Calculated properties

Calculations on Na₄KCl₅ (Immm) with LDA yield an enthalpy of formation of -2.0 eV/atom.
With PBEsol, we obtain for FeY₂C (Immm) (AFM, alternating (110) planes) a mass density of 5.030 g/cm³ and an average nearest-neighbor distance of 2.116 Å.